Computed values

PBE predicts that Fe3GaC (Pm-3m, cubic) (ferromagnetic (111) planes stacked antiferromagnetically) has a mean NN distance of 2.055 Å. PBEsol predicts that InGa2PBi2 (I-4m2, tetragonal) (+2% [100] uniaxial strain, lateral dimensions fixed) has a mean NN distance of 2.633 Å, a min. Ga–1NN distance of 2.492 Å and a longest Ga bond length in the first coordination shell of 2.726 Å. rev-vdW-DF2 gives CuNiSeTe (Pmm2, orthorhombic) (same cell size and shape as CuFeSeTe) a mean NN distance of 2.452 Å and an average distance from the Ni site to its 8 nearest neighbors of 2.621 Å. PBE+D3(BJ) gives WMoS4 (R3m, rhombohedral) (+3% [1-100] uniaxial strain, lateral dimensions fixed) a mean NN distance of 2.407 Å, a min. Mo–1NN distance of 2.403 Å and a longest Mo bond length in the first coordination shell of 2.425 Å. PBE gives TaVN (P3m1, trigonal) (same cell size and shape as TaNbN) a mean NN distance of 2.131 Å and an average distance from the V site to its 3 nearest neighbors of 2.091 Å. PBEsol predicts that Pd2MnNiO4 (P2/m, monoclinic) (same cell size and shape as Pd2CoNiO4) has a mean NN distance of 1.911 Å and an average distance from the Mn site to its 6 nearest neighbors of 1.894 Å. PBE predicts that an isolated sheet of GaS (gallium(II) sulfide) (in-plane strain: +3%, biaxial) has a mean NN distance of 2.391 Å, a thickness t measured between outermost atomic centres of 4.548 Å, a min. S–1NN distance of 2.391 Å and a longest S bond length in the first coordination shell of 2.391 Å. PBEsol predicts that ZrTi4N5 (C2/m) (-3% uniaxial strain along [010], other dimensions held) has a mean NN distance of 2.070 Å, a min. Ti–1NN distance of 2.047 Å and a longest Ti bond length in the first coordination shell of 2.202 Å. LDA predicts that ZrW2TiSi4 (Pmm2, orthorhombic) ((100) plane strained biaxially by +1%, remaining dimensions unchanged) has a mean NN distance of 2.590 Å, a min. Zr–1NN distance of 2.745 Å and a longest Zr bond length in the first coordination shell of 2.989 Å. PBE predicts that orthorhombic palladium monogermanide ([100], [001] shear strain component = +3.6%) has a mean NN distance of 2.521 Å, a min. Pd–1NN distance of 2.489 Å and a longest Pd bond length in the first coordination shell of 3.066 Å. r2SCAN gives ThS2 (thorium disulfide) (Pnma, orthorhombic) (same cell size and shape as ThSe2) a mean NN distance of 2.873 Å and an avg. 1NN shell distance (S site) of 3.418 Å. PBE predicts that Sn5STe4 (I4/mmm, tetragonal) (same cell size and shape as Ge5STe4) has a mean NN distance of 2.893 Å and an average distance from the Sn site to its 6 nearest neighbors of 2.966 Å. PBEsol gives CsHgF3 (Pm-3m, cubic) (same cell size and shape as CsPbF3) a mean NN distance of 2.608 Å and an average distance from the Hg site to its 6 nearest neighbors of 2.408 Å. PBEsol predicts that TiSiO4 (titanium orthosilicate) (Cmmm, orthorhombic) (same cell size and shape as SnSiO4) has a mean NN distance of 1.876 Å and an average distance from the Ti site to its 6 nearest neighbors of 1.995 Å. PBE+D3(BJ) gives SnSSe (P21/m, monoclinic) ((100) plane strained biaxially by +1.6%, remaining dimensions unchanged) a mean NN distance of 2.648 Å, a min. Sn–1NN distance of 2.604 Å and a longest Sn bond length in the first coordination shell of 2.736 Å. PBE gives MnCoAlSi (F-43m, cubic) (+1.5% [111] uniaxial strain, lateral dimensions fixed) a mean NN distance of 2.444 Å, a min. Al–1NN distance of 2.447 Å and a longest Al bond length in the first coordination shell of 2.472 Å. PBEsol gives ScAl3O6 (R3) (on the lattice of ScGa3O6) a mean NN distance of 1.972 Å and an average distance from the Al site to its 6 nearest neighbors of 1.990 Å. PBE+D3(BJ) gives Ga4S3Se3 (P2/m) (on the lattice of In4S3Se3) a mean NN distance of 2.529 Å and an average distance from the Ga site to its 6 nearest neighbors of 2.663 Å. PBEsol gives Nb4Cr4CN3 (Amm2) (+4.5% shear strain between [100] and [010]) a mean NN distance of 2.032 Å, a min. Nb–1NN distance of 2.090 Å and a longest Nb bond length in the first coordination shell of 2.282 Å. PBE predicts that Ti2ZrN3 (P-3m1, trigonal) (same cell size and shape as Hf2ZrN3) has a mean NN distance of 2.275 Å and an average distance from the Ti site to its 6 nearest neighbors of 2.261 Å. PBEsol gives HfTaMo2 (P4/mmm, tetragonal) (same cell size and shape as TiTaMo2) a mean NN distance of 2.728 Å and an average distance from the Hf site to its 8 nearest neighbors of 2.768 Å. PBE gives K2Sn2CS (P3m1, trigonal) ([1-100], [0001] shear strain component = +4.5%) a mean NN distance of 2.673 Å, a min. C–1NN distance of 2.281 Å and a longest C bond length in the first coordination shell of 2.284 Å. PBEsol predicts that PdPtSn2 (Pmn21) (+3% shear strain between [010] and [100]) has a mean NN distance of 2.658 Å, a min. Pd–1NN distance of 2.653 Å and a longest Pd bond length in the first coordination shell of 3.159 Å. PBEsol predicts that CaCu5-type GdCu5 ((0001) plane strained biaxially by +2%, remaining dimensions unchanged) has a mean NN distance of 2.565 Å, a min. Gd–1NN distance of 2.937 Å and a longest Gd bond length in the first coordination shell of 3.243 Å.